First-principles data

When the (22-1) surface of CaNiGe2O6 (C2/c) is calculated with r2SCAN+U, the surface energy is 1.1 J/m^2.
We ran r²SCAN on Ca15PoS14 (Immm) and found that its magnetic moment is 0.0 μB per atom.
When NaAlGe2P4(110) surface (Pc) is calculated with r²SCAN (remark: may be polar), the surface energy is 0.6 J/m^2.
When the point defect V_{S}⁰ in Sr4SmAsS4 (I4/m) is calculated with r2SCAN+rVV10 (remark: 4f moments left out), the total magnetic moment change ΔM upon vacancy formation is 0.00 Bohr magnetons.
When ZnGa2SiAs4 (I-42m) is calculated with r2SCAN+rVV10, the shear modulus is 48 GPa and the E is 120 GPa.
When Sr4CaSi3 (I4/mcm) is calculated with r²SCAN, the magnetic moment is 0.0 μB per atom.
When zinc-blende GeC (F-43m) is calculated with r2SCAN+rVV10, the magnetic moment is 0.0 μB per atom.
We ran r²SCAN on LuNi(111) surface (Pm-3m) (spin-restricted) and found that its surface energy is 1.6 J/m^2.
When WSeS (Pm) is calculated with vdW-DF3-opt2, the formation energy is -0.7 eV atom⁻¹.
We ran r2SCAN+rVV10 on Zn2SnO2 (P2/m) and found that its formation energy is -1.2 eV atom⁻¹.
When Ru2TaIn (Fm-3m) is calculated with r2SCAN+rVV10, the atomic volume is 16 A^3/atom.
When CdSe (Pa-3) is calculated with r2SCAN+rVV10, the bulk elastic modulus is 53 GPa. In experiments on CdSe (P63mc), the bulk modulus is 53.2 GPa (ultrasonics).